Task: estimate the PBEsol+D3 result for Au₂InBi in P4/mmm (-2.25% uniaxial deformation along [100]).
Answer: electronic DOS in a window of about ±0.2 eV centered on the Fermi energy 0.439 states/eV per atom

Task: estimate the HSE06 result for Sr₂Mn₄PbSi₃ in Amm2.
Answer: electronic DOS in a window of about ±0.2 eV centered on the Fermi energy 0.315 states/eV per atom, spin polarization near E_F 10.61 % and maximum local spin moment 3.811 Bohr magnetons

Task: estimate the HSE06 result for SrCaN₄ in C2.
Answer: electronic DOS in a window of about ±0.2 eV centered on the Fermi energy 0.368 states/eV per atom

Q: What does OFR2 give for Hf₃Zr₃PdSb₂ in P6̄2m (+4.5% (0001) biaxial strain)?
A: The electronic DOS in a window of about ±0.2 eV centered on the Fermi energy is 0.551 states/eV per atom, the strain energy is 57.87 meV atom⁻¹ and the average in-plane stress (σ_xx + σ_yy)/2 (tensile > 0) is 9.396 GPa.

Task: estimate the r2SCAN result for ZrPtAl in P6̄2m (-2% uniaxial deformation along [11̄00]) (remark: doubtful: the average over energy may be far from the value at the Fermi level itself, and can even change the other way).
Answer: electronic DOS in a window of about ±0.2 eV centered on the Fermi energy 0.628 states/eV per atom

Task: estimate the OFR2 result for Cu₇Al in I4/mmm.
Answer: electronic DOS in a window of about ±0.2 eV centered on the Fermi energy 0.292 states/eV per atom

Q: What does PBEsol give for La₂TiZnAs₂O₂ in P4̄m2 (using the La₂TiZnSb₂O₂ cell parameters)?
A: The electronic DOS in a window of about ±0.2 eV centered on the Fermi energy is 0.626 states/eV per atom.

Q: What does rev-vdW-DF2+U give for TiBi₂AlO₆ in R3 (remark: doubtful: a missing or small moment may come from starting with too little spin, or none)?
A: The electronic DOS in a window of about ±0.2 eV centered on the Fermi energy is 0.271 states/eV per atom.

Q: What does r2SCAN give for LiNiI₄ in P2/m?
A: The electronic DOS in a window of about ±0.2 eV centered on the Fermi energy is 0.647 states/eV per atom, the spin polarization near E_F is 40.83 % and the maximum local spin moment is 1.133 Bohr magnetons.

Task: estimate the r²SCAN+SOC result for PdAu₄ in Immm.
Answer: electronic DOS in a window of about ±0.2 eV centered on the Fermi energy 0.301 states/eV per atom

Task: estimate the optPBE-vdW result for CoPt₂Pd₂ in I4/mmm.
Answer: electronic DOS in a window of about ±0.2 eV centered on the Fermi energy 1.316 states/eV per atom, spin polarization near E_F -27.85 % and maximum local spin moment 1.998 Bohr magnetons

Q: What does LDA give for Nb₃Ru₄Sn in R3̄m (remark: doubtful: the average over energy may be far from the value at the Fermi level itself, and can even change the other way)?
A: The electronic DOS in a window of about ±0.2 eV centered on the Fermi energy is 1.215 states/eV per atom.

Task: estimate the r²SCAN+rVV10 result for FeNiB₂ in Amm2.
Answer: electronic DOS in a window of about ±0.2 eV centered on the Fermi energy 0.266 states/eV per atom, mean Fermi velocity ⟨v_F⟩ 4.600 10⁵ m/s, spin polarization near E_F 16.31 % and maximum local spin moment 1.550 Bohr magnetons

Q: What does LDA give for Ti₂MnNi₂CoAl₂ in P4̄m2?
A: The electronic DOS in a window of about ±0.2 eV centered on the Fermi energy is 0.639 states/eV per atom.

Task: estimate the OFR2 result for Pt₈Al in I4/mmm.
Answer: electronic DOS in a window of about ±0.2 eV centered on the Fermi energy 0.891 states/eV per atom

Task: estimate the PBEsol+SOC result for Pt₂CoAl₄ in P4/mmm.
Answer: electronic DOS in a window of about ±0.2 eV centered on the Fermi energy 0.447 states/eV per atom, maximum local spin moment 1.017 Bohr magnetons and largest absolute orbital contribution to an atom's magnetic moment 0.033 Bohr magnetons

Task: estimate the vdW-DF2 result for Ir₄AgCu in Amm2 (-2.4% uniaxial deformation along [010]).
Answer: electronic DOS in a window of about ±0.2 eV centered on the Fermi energy 1.159 states/eV per atom

Task: estimate the rMS-RPBEl result for Sn₄GeSiC₂ in Pm (+1.5% uniaxial deformation along [100]).
Answer: electronic DOS in a window of about ±0.2 eV centered on the Fermi energy 0.210 states/eV per atom

Q: What does vdW-DF3-opt2 give for Pt₃Al in Pm3̄m (-1.6% (110) biaxial strain)?
A: The electronic DOS in a window of about ±0.2 eV centered on the Fermi energy is 0.666 states/eV per atom, the mean Fermi velocity ⟨v_F⟩ is 3.942 10⁵ m/s, the strain energy is 9.862 meV atom⁻¹ and the average in-plane stress (σ_xx + σ_yy)/2 (tensile > 0) is -6.431 GPa.

Q: What does vdW-DF-cx give for LaRu₂GeSi in I4mm?
A: The electronic DOS in a window of about ±0.2 eV centered on the Fermi energy is 0.448 states/eV per atom.

Q: What does MS-PBEl give for Ti4FeRh in P4/mmm?
A: The electronic DOS in a window of about ±0.2 eV centered on the Fermi energy is 0.777 states/eV per atom.

Task: estimate the LDA result for Mn6CN2 in P-31m (at 15 GPa) (remark: doubtful: it relaxed to a cell whose proportions differ from the given one's by over 8%).
Answer: electronic DOS in a window of about ±0.2 eV centered on the Fermi energy 1.038 states/eV per atom and maximum local spin moment 0.000 Bohr magnetons

Q: What does PBEsol+SOC give for TaNi7 in Fm-3m (+3% uniaxial strain along [110])?
A: The electronic DOS in a window of about ±0.2 eV centered on the Fermi energy is 1.265 states/eV per atom, the maximum local spin moment is 0.328 Bohr magnetons and the largest absolute orbital contribution to an atom's magnetic moment is 0.043 Bohr magnetons.

Q: What does MS0 give for HfFe₂In in P4/mmm?
A: The electronic DOS in a window of about ±0.2 eV centered on the Fermi energy is 0.528 states/eV per atom, the mean Fermi velocity ⟨v_F⟩ is 4.352 10⁵ m/s, the spin polarization near E_F is -1.06 % and the maximum local spin moment is 2.189 Bohr magnetons.

Q: What does MS2 give for Cu₃AgIn₅ in I4̄m2?
A: The electronic DOS in a window of about ±0.2 eV centered on the Fermi energy is 0.295 states/eV per atom.

Task: estimate the r²SCAN+D3(BJ) result for V2Se in P4/nmm (+2.4% uniaxial strain along [001]).
Answer: electronic DOS in a window of about ±0.2 eV centered on the Fermi energy 0.783 states/eV per atom, strain energy 2.196 meV atom⁻¹ and stress along the uniaxial loading direction (positive for tension) 1.634 GPa

Q: What does r2SCAN give for hexagonal zirconium(II) oxide (+0.5% (0001) biaxial strain)?
A: The electronic DOS in a window of about ±0.2 eV centered on the Fermi energy is 0.033 states/eV per atom, the strain energy is 0.668 meV atom⁻¹ and the average in-plane stress (σ_xx + σ_yy)/2 (tensile > 0) is 1.881 GPa.

Q: What does rev-vdW-DF2 give for Sc₂PdZn in Fm3̄m?
A: The electronic DOS in a window of about ±0.2 eV centered on the Fermi energy is 0.650 states/eV per atom, the mean Fermi velocity ⟨v_F⟩ is 4.446 10⁵ m/s, the Voigt–Reuss–Hill shear modulus is 39.59 GPa, the Young's modulus E in the Hill approximation is 104.7 GPa, the stiffness matrix element C11 is 136.3 GPa and the stiffness matrix element C12 is 78.83 GPa.

Q: What does PBEsol give for Nb₇Sn in I4/mmm?
A: The electronic DOS in a window of about ±0.2 eV centered on the Fermi energy is 1.170 states/eV per atom.

Q: What does WC give for Ti₅Ge₂Si₃ in P2/m (pressure: 4.5 GPa) (remark: doubtful)?
A: The electronic DOS in a window of about ±0.2 eV centered on the Fermi energy is 0.545 states/eV per atom.

Task: estimate the r2SCAN result for Fe2PtAl3 in P4/mmm (+2% uniaxial strain along [100], other dimensions held).
Answer: electronic DOS in a window of about ±0.2 eV centered on the Fermi energy 0.678 states/eV per atom, spin polarization near E_F -42.82 %, maximum local spin moment 1.981 Bohr magnetons and stress along the uniaxial loading direction (positive for tension) -8.466 GPa

Task: estimate the PBEsol result for PbTe3 in P4/nmm.
Answer: electronic DOS in a window of about ±0.2 eV centered on the Fermi energy 0.511 states/eV per atom